## CuAlI4 in I-4
N12 results
remark: doubtful: it relaxed to a cell whose proportions differ from the given one's by over 8%
formation energy per atom: -0.50 eV/atom

## AgTaF6 in R-3m
SevenNet-l3i5 (machine-learned potential) results
formation energy per atom: -2.75 eV/atom

## Ca3PtAl3Sn2 in P-62m
WC results
formation energy per atom: -0.70 eV/atom

## CuAlGaS3Br in Cm
r2SCAN results
formation energy per atom: -0.96 eV/atom

## Cd2ZnSeTe2 in No. 44
r2SCAN+D4+SOC results
formation energy per atom: -0.59 eV/atom

## TiRh in No. 63
r2SCAN+SOC results
formation energy per atom: -0.81 eV/atom
observed: TiRh (phase not stated): formation enthalpy = -143 kJ/mol, or -0.741 eV/atom (calorimetry at 1400 K, high-temperature mixing calorimetry)

## Pb5S2SeTe2 in No. 12
SOGGA results
remark: doubtful: it includes the strain energy of another functional's geometry
formation energy per atom: -0.41 eV/atom

## TiV2TaC4 in No. 25
PBEsol results
formation energy per atom: -0.66 eV/atom

## BaSr2CaSe4 in No. 10
rev-vdW-DF2 results
formation energy per atom: -2.09 eV/atom

## BeCdHgS3 in P3m1
PET-OMat-S (machine-learned potential) results
formation energy per atom: -0.47 eV/atom

## Ca4MgZnO6 in No. 12
PBEsol+D3 results
formation energy per atom: -2.97 eV/atom

## Ti2NbGe2Si4 in C222
rVV10 results
formation energy per atom: -0.34 eV/atom